{"compound": "interface of PbHf0.75Ti0.25O3 with PbSnO3, strained to KTaO3 (001)", "method": "a dielectric-dependent hybrid + spin-orbit coupling", "barrier height for holes going from PbHf0.75Ti0.25O3 to PbSnO3 [eV]": 0.456, "theoretical bandgap of PbHf0.75Ti0.25O3 [eV]": 2.984, "theoretical bandgap of PbSnO3 [eV]": 3.183}
{"compound": "interface of Ge with Al0.3125Ga0.6875As, strained to Ge (110)", "method": "HSE06 + spin-orbit coupling", "barrier height for holes going from Ge to Al0.3125Ga0.6875As [eV]": 0.790, "theoretical bandgap of Ge [eV]": 0.716, "theoretical bandgap of Al0.3125Ga0.6875As [eV]": 1.719}